{"compound": "w-BN", "space_group": "P63mc", "system": "+1% biaxial strain in the (11-20) plane, other dimensions held", "method": "r2SCAN+D3(BJ)", "elastic strain energy [meV atom⁻¹]": 3.667, "average of the two in-plane principal stresses (tension taken as positive) [GPa]": 10.44}
{"compound": "B5N3PAs", "space_group": "Imm2", "system": "+1.5% shear strain between [001] and [100]", "method": "PET-OMAD-S (machine-learned potential)", "elastic strain energy [meV atom⁻¹]": 1.251, "shear stress τ [GPa]": 3.235}
{"compound": "SrCaAl2Si2O8F2", "space_group": "C2", "system": "-2.25% biaxial strain in the (010) plane, other dimensions held", "method": "GGA-PBEsol", "elastic strain energy [meV atom⁻¹]": 10.92, "average of the two in-plane principal stresses (tension taken as positive) [GPa]": -7.374}
{"compound": "B3 beryllium telluride", "system": "+0.75% uniaxial strain along [001]", "method": "GGA-PBEsol", "elastic strain energy [meV atom⁻¹]": 0.251, "axial stress under uniaxial loading (tensile positive) [GPa]": 0.592}